r²SCAN gives Mg3Cd2Zn3O8 (Cm, No. 8) (at 12 GPa) an effective mass of electrons of 0.29 m_e.
mBEEF predicts that CAl4Cl6O (R3m) (remark: doubtful) has an effective mass of electrons of 2.44 m_e.
r²SCAN+rVV10 predicts that Ge4SSe3 (Pm, No. 6) (-2% uniaxial strain along [010]) (remark: doubtful) has an effective mass of electrons of 0.27 m_e.
EV93 gives Ga2Al3BAs6 (Cm) an effective mass of electrons of 0.20 m_e.
TPSS gives BaSr2CaS4 (Cmmm, No. 65) (-2% biaxial strain in the (001) plane) (remark: doubtful) an effective mass of electrons of 0.42 m_e.
r²SCAN predicts that B2Al3As4Sb (Imm2, No. 44) (remark: doubtful) has an effective mass of electrons of 0.21 m_e.
r²SCAN predicts that GaAl6NAs6 (Cm) (+2.4% uniaxial strain along [100], other dimensions held) has an effective mass of electrons of 0.15 m_e.
vdW-DF2 predicts that ScBi3Sb2S9 (P3m1, No. 156) has an effective mass of electrons of 0.27 m_e.